r²SCAN+rVV10 run on XeF₂ adsorbed on the clean, buckled-dimer Si(100)-p(2×2) surface, coverage 0.85 per nm², reacted: split into Xe (unbound) and 2 × F (on Si), 2 Xe-F bonds opened finished: shortest adsorbate–surface F–Si distance = 1.61 angstrom